Crystal  Symmetry  System  Functional  Lowest optical phonon at the zone centre (negative if imaginary) [cm⁻¹]
Li2SiSSe2  Cmc21  cell parameters taken from Li2GeSSe2  PET-OMAD-S (machine-learned potential)  51.92